Simulation summary

Task: estimate the transition-state theory on rev-vdW-DF2//r2SCAN+rVV10 result for the etch step (*N)2(*NH)Si(NH2) + HF(g) + HF(g) → (*N)2(*NH)SiF + HF(g) + NH3(g) (HF replacing NH2, with a second HF as the proton's relay) on beta-Si3N4 (0001) surface bearing 6.0 NH2 and 6.0 NH per nm² (1.50 nm² supercell) (remark: r2SCAN+rVV10 missed its lab check on barriers; a higher saddle may lie on the way; the saddle covers only a later part of the step).
Answer: log10 of the kinetic constant in s⁻¹ for the adsorbed molecule passing over the barrier at 25 °C -7.4, log10 of the kinetic constant in s⁻¹ for the adsorbed molecule passing over the barrier at 250 °C 1.3 and log10 of the kinetic constant in s⁻¹ for the adsorbed molecule passing over the barrier at 600 °C 5.9

Task: estimate the transition-state theory on HSE06-D3(BJ)//r2SCAN+rVV10 result for the reaction SiH2Cl* + H* → SiH2* + HCl(g) (elimination from an adsorbed fragment; the group's Cl leaves with the other site's H) at the two atoms of one dimer (Ge-SiH2Cl and Ge-H) on otherwise hydrogen-terminated Ge(001) 2x1 surface (2.56 nm² supercell) (remark: not checked against measurements; a lower path may exist).
Answer: log k (base 10, s⁻¹) relative to the beginning of the reaction pathway, T = 300 °C -9.5, log k (base 10, s⁻¹) relative to the beginning of the reaction pathway, T = 400 °C -6.1 and log k (base 10, s⁻¹) relative to the beginning of the reaction pathway, T = 500 °C -3.5

Task: estimate the transition-state theory on RPBE//r2SCAN+rVV10 result for the reaction O-B(NMe2)2* + H2O → O-B(NMe2)(OH)* + HNMe2 (co-reactant's ligand exchange; following O-H* + B(NMe2)3 → O-B(NMe2)2* + HNMe2; the grafted B is bonded to one O of the surface) on α-cristobalite SiO2(101) with 4.9 single silanols per nm² (1.63 nm² cell) (remark: r2SCAN+rVV10 missed its lab check on barriers; a lower path may exist).
Answer: base-10 log of the elementary-step rate constant, in s⁻¹, from the adsorbed initial state at 300 °C 4.7 and base-10 log of the elementary-step rate constant, in s⁻¹, from the adsorbed initial state at 400 °C 5.8

Q: What does transition-state theory on rev-vdW-DF2//r2SCAN+rVV10 give for the reaction Te (adatom) + As (top layer) → Te (top layer) + As (adatom) (an adatom's exchange into the top layer) on clean InAs(110) (1.57 nm² cell) (remark: not checked against measurements; this method's largest rise lies between other states)?
A: The decadic logarithm of the kinetic constant for passing over the barrier, k in s⁻¹, at 400 °C is 8.5, the decadic logarithm of the kinetic constant for passing over the barrier, k in s⁻¹, at 550 °C is 9.3 and the decadic logarithm of the kinetic constant for passing over the barrier, k in s⁻¹, at 700 °C is 9.8.

Q: What does transition-state theory on RPBE//r2SCAN+rVV10 give for the reaction O-H* + AlCl3 → O-AlCl2* + HCl (first ligand exchange) on hydroxylated bixbyite In2O3(111), with 3.4 bridging OH per nm² (1.78 nm² cell) (remark: r2SCAN+rVV10 missed its lab check on barriers; the saddle may be that of another motion)?
A: The log10[k(100 °C)/s⁻¹], starting from the adsorbed state is -1.6, the log10[k(200 °C)/s⁻¹], starting from the adsorbed state is 1.5, the log10[k(300 °C)/s⁻¹], starting from the adsorbed state is 3.5 and the log10[k(400 °C)/s⁻¹], starting from the adsorbed state is 5.0.

Task: estimate the transition-state theory on HSE06-D3(BJ)//r2SCAN+rVV10 result for the reaction O-H* + InMe3 → O-InMe2* + CH4 (first ligand exchange) on hydroxylated α-Al2O3(0001), with 5.1 terminal OH and 5.1 bridging OH per nm² (1.37 nm² cell) (remark: r2SCAN+rVV10 missed its lab check on barriers).
Answer: base-10 log of the elementary-step rate constant, in s⁻¹, from the adsorbed initial state at 300 °C 8.1 and base-10 log of the elementary-step rate constant, in s⁻¹, from the adsorbed initial state at 400 °C 8.8

Task: estimate the transition-state theory on rev-vdW-DF2//r2SCAN+rVV10 result for the reaction WCl5 → WCl4* + Cl* (dissociative adsorption) on bare TiN film surface, (100) orientation (1.16 nm² supercell) (remark: r2SCAN+rVV10 missed its lab check on barriers; its electronic state is in doubt).
Answer: log10[k(100 °C)/s⁻¹], starting from the adsorbed state 0.4, log10[k(200 °C)/s⁻¹], starting from the adsorbed state 3.1, log10[k(300 °C)/s⁻¹], starting from the adsorbed state 4.8 and log10[k(400 °C)/s⁻¹], starting from the adsorbed state 6.0

Q: What does transition-state theory on RPBE//r2SCAN+rVV10 give for the etch step *OH + *OH → *O + H2O(g) (H2O forming from OH and a neighbouring OH; once the site has reacted with 2 HBr) on clean (101) face of anatase-phase TiO2 (cell area 1.16 nm²) (remark: not checked against measurements; the initial surface may have a lower form)?
A: The lg(k/s⁻¹) for surmounting the energy barrier at 25 °C is -0.8, the lg(k/s⁻¹) for surmounting the energy barrier at 250 °C is 4.8 and the lg(k/s⁻¹) for surmounting the energy barrier at 600 °C is 7.8.

Q: What does transition-state theory on r2SCAN+rVV10 give for the reaction Me* → CH2* + H* (ligand's decomposition on a metal; following CH4 → Me* + H) on uncovered Rh(111) surface (0.99 nm² supercell) (remark: r2SCAN+rVV10's magnetism here may be an artefact)?
A: The log k (base 10, s⁻¹) relative to the beginning of the reaction pathway, T = 100 °C is 8.7, the log k (base 10, s⁻¹) relative to the beginning of the reaction pathway, T = 200 °C is 9.6, the log k (base 10, s⁻¹) relative to the beginning of the reaction pathway, T = 300 °C is 10.2 and the log k (base 10, s⁻¹) relative to the beginning of the reaction pathway, T = 400 °C is 10.6.

Task: estimate the transition-state theory on rev-vdW-DF2//r2SCAN+rVV10 result for the reaction O-SiCl3* + H2O → O-SiCl2(OH)* + HCl (co-reactant's ligand exchange; following O-H* + SiCl4 → O-SiCl3* + HCl; the grafted Si is bonded to one O of the surface) on amorphous InGaZnO4 with 6.9 OH/nm² (1.16 nm² supercell) (remark: r2SCAN+rVV10 missed its lab check on barriers; a lower path may exist; one patch of a glass that a learned potential made).
Answer: log10[k(300 °C)/s⁻¹], starting from the adsorbed state 1.5 and log10[k(400 °C)/s⁻¹], starting from the adsorbed state 3.1

Task: estimate the transition-state theory on HSE06-D3(BJ)//r2SCAN+rVV10 with a CCSD(T) cluster correction result for the reaction GeH3SiH3(g) + H* → GeH3* + SiH4(g) (exchange with a surface group; the molecule's Ge atom gives one of its own H atoms to the leaving group, and takes the surface's) at a surface Si atom on H-covered Si(001)-2×1 (2.36 nm² cell) (remark: not checked against measurements).
Answer: base-10 log of the elementary-step rate constant, in s⁻¹, from the adsorbed initial state at 800 °C 5.2 and base-10 log of the elementary-step rate constant, in s⁻¹, from the adsorbed initial state at 1000 °C 6.5

Task: estimate the transition-state theory on HSE06-D3(BJ)//r2SCAN+rVV10 result for the etch step *Ga + *AsH + HCl(g) + H2O(g) → *Ga-Cl + *AsH-H + H2O(g) (HCl splitting its H-Cl bond over Ga and AsH, with H2O as the proton's relay) on GaAs(100)-(2×2), ending in As dimers with one H each (1.28 nm² supercell) (remark: not checked against measurements).
Answer: log10 of the kinetic constant in s⁻¹ for the adsorbed molecule passing over the barrier at 25 °C -4.7, log10 of the kinetic constant in s⁻¹ for the adsorbed molecule passing over the barrier at 250 °C 2.0 and log10 of the kinetic constant in s⁻¹ for the adsorbed molecule passing over the barrier at 600 °C 5.5

Q: What does transition-state theory on rev-vdW-DF2//r2SCAN+rVV10 give for the reaction NH3 → NH2* + H* (dissociative adsorption) on bare InAs film surface, (110) orientation (1.57 nm² supercell) (remark: r2SCAN+rVV10 missed its lab check on barriers)?
A: The log10[k(400 °C)/s⁻¹], starting from the adsorbed state is -0.4.

Q: What does transition-state theory on rev-vdW-DF2//r2SCAN+rVV10 give for the reaction Si-H* + Si2Cl6 → Si-Si(SiCl3)Cl2* + HCl (ligand exchange on a hydrogen-ended surface; SiCl3 = trichlorosilyl) on H/Si0.5Ge0.5(100)-(2×1) with 1 H on every dimer atom (1.22 nm² supercell) (remark: not checked against measurements; one random arrangement of the alloy)?
A: The log10[k(300 °C)/s⁻¹], starting from the adsorbed state is -1.3 and the log10[k(400 °C)/s⁻¹], starting from the adsorbed state is 0.9.

Q: What does transition-state theory on r2SCAN+rVV10 give for the reaction SiH2(g) + H* → SiH3* (insertion in a surface bond) at a surface N atom on hydrogen-terminated InN(000-1) surface (0.75 ML H coverage, 1.30 nm² surface cell) (remark: not checked against measurements; a higher saddle may lie on the way; a lower path may exist)?
A: The log10[k(400 °C)/s⁻¹], starting from the adsorbed state is -12.1, the log10[k(550 °C)/s⁻¹], starting from the adsorbed state is -7.4 and the log10[k(700 °C)/s⁻¹], starting from the adsorbed state is -4.1.

Task: estimate the transition-state theory on r2SCAN+rVV10 result for the reaction SiH3* + H* → SiH2* + H2(g) (elimination from an adsorbed fragment; the group's H leaves with the other site's H) at an atom of a step's edge and a top atom bonded to it (C-SiH3 and Si-H) on 4H-polytype SiC, (0001) surface with bilayer steps, remaining dangling bonds terminated by H (2.62 nm² supercell) (remark: not checked against measurements).
Answer: log k (base 10, s⁻¹) relative to the beginning of the reaction pathway, T = 1100 °C 2.3, log k (base 10, s⁻¹) relative to the beginning of the reaction pathway, T = 1350 °C 4.1 and log k (base 10, s⁻¹) relative to the beginning of the reaction pathway, T = 1600 °C 5.4

Q: What does transition-state theory on HSE06-D3(BJ)//r2SCAN+rVV10 give for the reaction GaCl3(g) → GaCl2* + Cl* (dissociative adsorption; GaCl2 goes to the Sb atom and Cl to the Ga atom) at two bonded surface atoms (bare Ga and bare Sb) on GaSb(110) surface without adsorbates (1.58 nm² supercell) (remark: r2SCAN+rVV10 missed its lab check on barriers)?
A: The log10[k(400 °C)/s⁻¹], starting from the adsorbed state is 6.6, the log10[k(550 °C)/s⁻¹], starting from the adsorbed state is 7.7 and the log10[k(700 °C)/s⁻¹], starting from the adsorbed state is 8.5.

Task: estimate the transition-state theory on HSE06-D3(BJ)//r2SCAN+rVV10 result for the reaction AlMe2* → AlMe* + Me* (further dissociation; following AlMe3 → AlMe2* + Me*; the grafted Al is bonded to two O and one Zn of the surface) on clean w-ZnO(10-10) (1.34 nm² supercell) (remark: not checked against measurements).
Answer: decadic logarithm of the kinetic constant for passing over the barrier, k in s⁻¹, at 100 °C 5.1, decadic logarithm of the kinetic constant for passing over the barrier, k in s⁻¹, at 200 °C 7.0, decadic logarithm of the kinetic constant for passing over the barrier, k in s⁻¹, at 300 °C 8.3 and decadic logarithm of the kinetic constant for passing over the barrier, k in s⁻¹, at 400 °C 9.1